ReEuH9 (space group P63/mmc) was studied in r²SCAN+U, where its paramagnetic Curie–Weiss temperature equals -5.9 K.

YMnSi (space group Pnma) was studied in r²SCAN + spin-orbit coupling, where its MAE/V equals 0.070 MJ/m³ and its MCA energy equals 0.025 meV per magnetic atom.

Within r2SCAN meta-GGA, the 197Au Mössbauer spectrum of Ba2Pt2Au (space group Immm) is found to have a QS(Au) of -4.39 mm/s, a zz component of the Au electric-field-gradient tensor in its principal axis system of -37.6 ×10²¹ V/m² and a (V_xx − V_yy)/V_zz at the Au site of 0.80.

Within HSE06 + spin-orbit coupling, InBiBa2O6 (space group Fm-3m) is found to have a S (undoped, 600 K) of -507 μV/K and a S (undoped, 900 K) of -334 μV/K.

Within r2SCAN meta-GGA, MgIrP (space group Pnma) is found to have a zz component of the Ir electric-field-gradient tensor in its principal axis system of 14.3 ×10²¹ V/m² and a (V_xx − V_yy)/V_zz at the Ir site of 0.98.

MgRhAsO6 (space group P-31c) was studied in HSE06 hybrid DFT, where its calculated minimum direct energy gap equals 1.07 eV.

Sr5IrAg (space group C2/c) was studied in r2SCAN meta-GGA, where its zz component of the Ir electric-field-gradient tensor in its principal axis system equals -3.82 ×10²¹ V/m², its (V_xx − V_yy)/V_zz at the Ir site equals 0.96, its size of the Ir NMR quadrupolar coupling C_Q equals 75.4 MHz and its highest ν_NQR(Ir) equals 43.1 MHz.

Ti6Na2O13 (space group C2/m) was studied in GW (G₀W₀@r²SCAN), where its calculated band gap equals 4.72 eV. As measured, Ti6Na2O13 (C2/m) has a band gap of 3.5 eV (powder).

Within r2SCAN meta-GGA, the 197Au Mössbauer effect in SnAu6Pd12 (space group R-3) is found to have a QS(Au) of -0.13 mm/s, a zz component of the Au electric-field-gradient tensor in its principal axis system of -1.17 ×10²¹ V/m² and a (V_xx − V_yy)/V_zz at the Au site of 0.47.

SnHgCu2Se3S (space group Cm) was studied in r2SCAN meta-GGA, where its zz component of the Hg electric-field-gradient tensor in its principal axis system equals 1.87 ×10²¹ V/m² and its (V_xx − V_yy)/V_zz at the Hg site equals 0.08.

Within r²SCAN with HSE06 band edges, a manganese dopant on a germanium site in rutile GeO2 (in the growth regime where the defect forms most readily) is found to have an E_f(q = +1, E_F = E_VBM) of 1.02 eV and an E_f(q = 0, E_F = E_VBM) of 0.07 eV.

Within r2SCAN meta-GGA, the 197Au Mössbauer effect in Au3BaSi (space group R3m) is found to have a QS(Au) of -3.86 mm/s, a zz component of the Au electric-field-gradient tensor in its principal axis system of -35.6 ×10²¹ V/m² and a (V_xx − V_yy)/V_zz at the Au site of 0.35.